Computed values

Ti2PtS4Se2 [#156] by r2SCAN+D3(BJ) → lattice parameter a 3.503 Å, lattice constant c 17.05 Å, ρ_calc 5.286 g/cc, mean nearest-neighbor separation 2.439 Å
ScZrV2P2 [#107] by r²SCAN → lattice parameter a 3.641 Å, lattice constant c 13.89 Å, ρ_calc 5.414 g/cc, mean nearest-neighbor separation 2.568 Å
TiIrZnAl [#216], -3% uniaxial strain along [111] by r²SCAN → lattice parameter a 6.088 Å, ρ_calc 9.796 g/cc, mean nearest-neighbor separation 2.557 Å, shortest Al nearest-neighbour distance 2.552 Å, first-shell Al bond distance (max.) 2.664 Å, mean transverse normal strain 0.700 %
BeCd3Te4 [Cm] by r²SCAN → lattice parameter a 14.86 Å, b-axis lattice constant 4.448 Å, lattice constant c 7.785 Å, ρ_calc 5.605 g/cc, mean nearest-neighbor separation 2.646 Å, lattice parameter β (conventional cell) 99.38 deg